Simulation summary

amorphous Si3N4 with 4.3 F and 4.3 NH per nm², etch step (*N)3SiF + HF(g) + NH3(g) → (*N)2SiF2 + *NH + NH3(g) (HF breaking the Si-N back bond, with NH3 as the proton's relay), at the Si that starts bonded to F at 1.58, N at 1.73, N at 1.77 and N at 1.80 Å, whose 1.80 Å bond breaks, 1.16 nm² cell
functional: r2SCAN+rVV10
remark: not checked against measurements; one patch of a glass that a learned potential made; one site of one small amorphous model; the surface is metastable, as it has a lower form
total binding energy of the two coadsorbed reactants relative to the free molecules and surface (negative if bound): -1.42 eV

amorphous SiO2 with 4.1 OH per nm², etch step (*O)2Si(OH)2 + HF(g) + HF(g) → (*O)SiF(OH)2 + *OH + HF(g) (HF breaking the Si-O back bond, with a second HF as the proton's relay), at a site where one Si atom starts bonded to O at 1.60, O at 1.63, O at 1.64, O at 1.64 Å, 1.45 nm² cell
functional: RPBE//r2SCAN+rVV10
remark: not checked against measurements; one patch of a glass that a learned potential made; one site of one small amorphous model; the surface is metastable, as it has a lower form
total binding energy of the two co-adsorbed molecules before reaction (negative if bound): -0.56 eV
reaction energy from the separated reactants to the separated products: -0.51 eV
overall reaction energy at the most favorable site found, separated reactants to separated products: -0.79 eV
reaction energy before product desorption, relative to the separated reactants: -0.43 eV